Simulation summary

HSE06+D3 run on Mo2SSeTe2 (C2/m), sheet, 1 layer (remark: doubtful) finished: ionization potential = 6.18 eV
PBEsol run on Ag2HgSiS3Se (Cm), (010) surface, 3.9 Å film finished: ionization potential = 5.73 eV
r2SCAN run on KAt (Fm-3m), (110) surface, 12.7 Å film finished: ionization potential = 5.29 eV
HISS run on RuAsSe (110) (P21/c), 8.2 Å film finished: ionization potential = 5.59 eV